Bi2WO4(TeO3)2 (C2/c, monoclinic), substitutional Sn on the Bi site, in the growth regime where the defect forms most readily / r2SCAN+rVV10 with HSE06 band edges / formation energy with Fermi level at valence band top (charge +1) -0.38 eV
AgSnO(PO4) (C2/c), interstitial Ag, in equilibrium with the phases into which the crystal would decompose / r2SCAN with HSE06 band edges (remark: further charges may be stable) / formation energy with Fermi level at valence band top (charge +1) 0.41 eV
YCuW2O8 (P-1), Mg on Cu's site, in the growth that favours it most / r2SCAN with HSE06 band edges (remark: further charges may be stable) / formation energy with Fermi level at valence band top (charge +1) -0.08 eV
MnAlSi (I4mm), N on Si's site, in the growth that favours it most / r2SCAN with HSE06 band edges (remark: further charges may be stable) / formation energy with Fermi level at valence band top (charge +1) 4.88 eV / formation energy with Fermi level at valence band top (charge 0) 5.88 eV / formation energy with Fermi level at valence band top (charge -1) 6.71 eV / formation energy with Fermi level at valence band top (charge -2) 7.82 eV / formation energy with Fermi level at valence band top (charge -3) 9.07 eV